Calculated properties

[ωB97M-V/SMD//B3LYP-D4 with 12 explicit outer waters] [La(C2H3O2)2(H2O)5]+ (solvent: water), capped square antiprismatic, singlet, ligand bound by 4 carboxyl O; ligand, in any protonation state: acetate: sum of IAO charges on the outer-shell water molecules = 0.20 e
[rev-vdW-DF2] AlH(CH3) adsorbed on Al/Ni-terminated NiAl(110) precovered with 3.0 (EtCp) per nm², surface cell area 1.64 nm² (remark: this method missed its lab check on clean surfaces; an adsorbed state may be short-lived; the clean surface's cell may differ in width): shift in adsorption energy vs. the clean surface (positive if weaker) = 0.43 eV
[LAK on r²SCAN geometries] indium zinc oxide (amorphous, 1 In per 5 Zn), In atom (neighbours O at 2.13, 2.15, 2.17, 2.23, 2.32 and 2.36 Å; nearest metal Zn at 3.15 Å; 5.19 Å from the defect) at an O vacancy with one H 2.7 Å away (charge 0; as H on metal; the missing O was bonded to 1 In and 2 Zn; the metals nearest to the vacant site are In at 1.7 Å, Zn at 2.2 Å, Zn at 2.5 Å, Zn at 2.6 Å and Zn at 3.1 Å) (remark: not checked against measurements; a learned potential made the glass; the isotropic part lacks core polarization; this form is never the stable one in HSE06): isotropic hyperfine parameter a for In-115 = -17.0 MHz, ¹¹⁵In A-tensor principal value (smallest by absolute value) = -15.5 MHz, second-strongest principal hyperfine coupling to the indium-115 nucleus = -17.7 MHz, ¹¹⁵In A-tensor principal value (largest by absolute value) = -17.8 MHz
[r²SCAN on HSE06 geometries] C in Fd-3m, Be on C's site next to Sn on C's site, charge -1, spin 1/2, about C3v symmetry, nucleus: C with 3 C at 1.50 to 1.51 Å and 1 Sn at 1.93 Å, 3.3 Å from the atom with the most spin, mean of 3 alike (remark: in a test radical the isotropic part was over 25% off the all-electron value): ¹³C isotropic hyperfine parameter a_iso = 15.6 MHz, ¹³C anisotropic hyperfine parameter b (A∥ = a + 2b) = 2.84 MHz
[DD-PBE0 on HSE06 geometries] bixbyite In2O3 in Ia-3, P on O's site, charge +2, spin 1/2, about C1 symmetry, nucleus: In with 6 O at 2.10 to 2.26 Å, 3.26 Å from the atom with the most spin (remark: this charge is never the stable one): indium-115 quadrupole coupling constant eQV_zz/h = 176 MHz, atomic spin population (Voronoi partitioning) = 0.003 electrons
[DD-PBE0 on HSE06 geometries] α-Al2O3 in R-3c, Mg-C pair (Mg_{Al}–C_{Al}), charge +1, spin 1/2, about C1 symmetry, nucleus: O with 4 Al at 1.84 to 1.98 Å, 2.61 Å from the atom with the most spin: Fermi contact hyperfine coupling a_iso of ¹⁷O = -2.81 MHz, anisotropic ¹⁷O hyperfine coupling constant b (A∥ = a + 2b) = -3.75 MHz, ¹⁷O quadrupole coupling constant = 2.24 MHz, atomic spin population (Voronoi partitioning) = 0.018 electrons
[LAK on r²SCAN geometries] indium gallium oxide (amorphous, 2 In per 1 Ga), In atom (bonded to 6 O; 3.84 Å from the defect) at an O vacancy holding one H (charge -1; as H on metal; the missing O was bonded to 3 In and 1 Ga; nearest metals In at 1.9 Å, Ga at 2.1 Å, In at 2.1 Å, In at 2.6 Å and In at 3.3 Å) (remark: such values missed their lab check, which had only other elements; a learned potential made the glass; the structure isn't a minimum in HSE06; it may ionize in a larger cell; metals trap two of the electrons, and in HSE06 such forms are almost never as stable as charge +1): ¹¹⁵In NQCC (C_Q) = 244 MHz
[PBEsol] Ta migration along the hcp Ru (11-23)[1-100] symmetric tilt GB (remark: the same calculation in r2SCAN missed its lab check): energy of Ta in the substitutional position above its ground-state configuration there = 0.00 eV, E(Ta_Ru + V_Ru pair) − E(most stable Ta state there) = 1.62 eV, interstitial or interstitialcy Ta defect energy, with the most stable Ta state there as zero = 1.78 eV
[r²SCAN] 4H-SiC (P63mc) with Mn on 6.25% of the Si sites (3.0×10²¹ cm⁻³), periodic array of neutral dopants, site beside 4 C (quasi-cubic), at the undoped r2SCAN lattice, site symmetry 3m, no spin-orbit coupling (remark: not checked against measurements; another form is close in energy, and other methods may prefer it): mean energy of the second-lowest minority-spin Mn d level in the conduction band above the valence band edge = 4.66 eV, onset of the second-lowest minority-spin Mn-d level in the conduction band above E_VBM = 3.77 eV, upper edge of the second-lowest spin-minority Mn d level lying in the CB, above E_VBM = 5.55 eV, fractional occupancy of the second-lowest Mn d-derived level in the conduction band, minority spin = 0.0 %, Mn share of the second-lowest minority-spin Mn d level in the conduction band = 34 %
[PBEsol on r²SCAN geometries] clean Si(100)-p(2×2) (buckled dimers) + 13.5 F/nm², one impact of a neutral 15 eV Ar atom, incident at 0° to the surface normal, trajectory 0.72 Å from F (height 1.0 Å above the top) and 1.81 Å from Si (depth 0.2 Å below the top), 0 K slab (remark: not checked against measurements; one trajectory, not a mean): permanent energy change of the relaxed substrate and any sputtered or scattered species at rest, referenced to the unbombarded substrate and free projectile = 1.78 eV
[r²SCAN] gallium zinc oxide (amorphous, 1 Ga per 2 Zn), O atom (bonded to 1 Ga and 3 Zn; to 1 Ga and 2 Zn without the defect; 3.34 Å from the defect) at an O vacancy (charge 0; the missing O was bonded to 1 Ga and 3 Zn; nearest metals Zn at 1.7 Å, Zn at 1.8 Å, Zn at 1.9 Å, Ga at 3.0 Å and Zn at 3.2 Å) (remark: such values missed their lab check; a learned potential made the glass; includes a lasting rearrangement of the glass): ¹⁷O quadrupolar coupling constant C_Q = -3.34 MHz, EFG tensor asymmetry = 0.62
[HSE06] rutile SnO2, Co substituting for Sn (Co_{Sn}), q = +1, S = 1, near-C2v point group (remark: the ground state is unsure): sum of Co atomic spin populations = 1.00 electrons, sum of O atomic spin populations = 1.02 electrons, sum of Sn atomic spin populations = -0.02 electrons
[r²SCAN on HSE06 geometries] monoclinic HfO2 in P2_1/c, La-In pair (La_{Hf}–In_{Hf}), charge -1, spin 1/2, about C1 symmetry, nucleus: Hf with 7 O at 2.03 to 2.31 Å, 2.16 Å from the atom with the most spin (remark: this charge is never the stable one; the isotropic part lacks core polarization): ¹⁷⁷Hf isotropic hyperfine parameter a_iso = -4.25 MHz, dipolar ¹⁷⁷Hf hyperfine coupling constant T (A∥ = a_iso + 2T) = 1.79 MHz
[ωB97M-V/C-PCM//B3LYP-D4] wet-etch step in which HF in water breaks the In-As bond of the InAs cluster model In(OH)2(H2O)-AsH2, 6 additional explicit water molecules, 1 M etchant, pathway in which the metal first binds the incoming group (remark: this method missed its lab check; the change with temperature is unreliable; the metal has fewer neighbors than in many solids, so may react far more easily than its film; the metal may hold too few waters; ωB97M-V's barriers on metals are below measured ones): lg(k/s⁻¹) per bond from Eyring theory at 80 °C and c(etchant) = 1 mol/L = -4.2
[transition-state theory on r²SCAN+rVV10] Si0.5Ge0.5(100)-(2×1), with one H on each dimer atom, etch step H2O2(g) → H2O (near the surface, with no covalent bond to it) + O (on a further Ge and its neighbour Si), with the surface's Ge-Si parted (the first reaction of H2O2 near the Si-Si back bond of (*GeH)(*Si)2SiH), near the site: one Si that starts bonded to Si at 2.35, Ge at 2.38, Ge at 2.40 and Ge at 2.41 Å, 1.22 nm² cell (remark: this method missed its lab check on barriers; a structure isn't fully relaxed; another bond may react more easily; one random arrangement of the alloy): log10(r/s⁻¹) for barrier crossing per vacant site from the gas at 1 Torr and 25 °C = -2.6, log10(r/s⁻¹) for barrier crossing per vacant site from the gas at 1 Torr and 250 °C = -0.3, log10(r/s⁻¹) for barrier crossing per vacant site from the gas at 1 Torr and 600 °C = 1.2, decadic logarithm of the barrier-crossing rate constant in s⁻¹ from the adsorbed state at 25 °C = 2.7, decadic logarithm of the barrier-crossing rate constant in s⁻¹ from the adsorbed state at 250 °C = 6.7, decadic logarithm of the barrier-crossing rate constant in s⁻¹ from the adsorbed state at 600 °C = 9.0
[r²SCAN] AlSb (F-43m) with Cd on 1.56% of the Al sites (2.7×10²⁰ cm⁻³), periodic array of neutral dopants, at the undoped r2SCAN+rVV10 lattice, no spin-orbit coupling (remark: not checked against measurements): energy difference between the valence band edge and the Fermi level (Ev − EF) = 0.105 eV, depth of the Fermi level below the CBM = 1.521 eV
[rev-vdW-DF2] hydrogen-terminated germanium (100)-(2×1) with one hydrogen atom at each end of every dimer, band of the C-H stretch of CH2 bonded to C and N (the lower in wavenumber of 2 such; one mode per cell) at the reacting site after the step Ge-H* + Hf(NEtMe)4 → Ge-NEtMe* + HfH(NEtMe)3, cell area 1.3 nm² (remark: the product may have lower forms): vibrational frequency in the harmonic approximation = 2808 1/cm
[ωB97M-V//ωB97X-D3(BJ)] gas-phase formation of BI(CH3)2 and CH4 from B(CH3)3 and HI by protonolysis (remark: this method missed its lab check on activation energies): enthalpy of activation at 298 K (singlet pathway, from separated reactants) = 71.7 kJ/mol
[HSE06] wurtzite ZnO in P63mc, Al on Zn's site next to Cu on Zn's site, in its lowest form at each charge (remark: not checked against measurements): change in defect formation energy at -1.5% volumetric strain under hydrostatic deformation, charge state 0 = -28 meV, change in defect formation energy at +1.5% volumetric strain under hydrostatic deformation, charge state 0 = 21 meV, change in defect formation energy at -2% biaxial strain in the (001) plane for charge state 0 = -65 meV, change in defect formation energy at +2% biaxial strain in the (001) plane for charge state 0 = 22 meV, formation energy at -1% strain under [100] uniaxial stress relative to the unstrained crystal, charge state 0, energetically most favourable orientation = -13 meV, formation energy at +1% strain under [100] uniaxial stress relative to the unstrained crystal, charge state 0, energetically most favourable orientation = -6 meV
[r²SCAN+rVV10//rev-vdW-DF2] SiHCl2 adsorbed on Rh(100) (remark: the same calculation in rev-vdW-DF2 missed its lab check): ΔE_form with HCl, SiH4 and H2 gases as the energy reference = -3.96 eV
[PBEsol] Q³ α-cristobalite SiO2(101) surface (4.9 SiOH nm⁻²), band of the C-H stretch of CH3 bonded to N (mixed with the antisymmetric C-H stretch of CH3 bonded to N; the higher in wavenumber of 2 such; one mode per cell) at the reacting site after the step La-O-H* + Hf(NMe2)4 → La-O-Hf(NMe2)3* + HNMe2 (earlier: LaCp3 binds at O-H and loses Cp as CpH, then H2O replaces the grafted group's Cp with OH, releasing CpH (twice)), cell area 1.6 nm² (remark: such values missed their lab check in r2SCAN+rVV10; another conformer than in r2SCAN+rVV10; other bonds also changed, which the equation doesn't show; the product may have lower forms): vibrational frequency in the harmonic approximation = 2898 1/cm
[optB88-vdW//rev-vdW-DF2] the reaction WOCl4(g) + 2/3 CH3CH2OH(g) → W(s) + 1/3 CO2(g) + CO(g) + 4 HCl(g) (remark: this method missed its lab check, putting depositions too far uphill): E_elec(products) − E_elec(reactants) = 3.87 eV, ΔG_rxn (200 °C, each gas at 1 bar) = 1.04 eV, ΔG_rxn (300 °C, each gas at 1 bar) = 0.55 eV, ΔG_rxn (400 °C, each gas at 1 bar) = 0.05 eV
[DLPNO-CCSD(T)/CBS//B3LYP-D4 plus ωB97M-V/SMD solvation] rupture of the silicon–carbon bond of the low-k organosilicate model compound Si(OH)3-CH3 by the F⁻ anion in an aqueous medium, dissociative (D) path, alternative to the lowest located, +4 explicit H2O, 1 M etchant (remark: this method missed its lab check; rough, as a constrained structure stands in for a saddle): Gibbs free energy barrier at 25 °C (largest rise from the reactants or any preceding minimum) = 206.6 kJ/mol
[B3LYP-D4/C-PCM] fourth transition state in the aqueous cleavage of the Si-O bond of Si(NH2)2(OH)-OSiH3 (a cluster model of silicon oxynitride) by two HF, 3 further explicit waters, etchant at 1 mol/L, its parts already together, associative path; at this point: H transfer: Si(central)–O(leaving) bond length = 1.848 Å, imaginary-mode frequency νi (magnitude) = 91 1/cm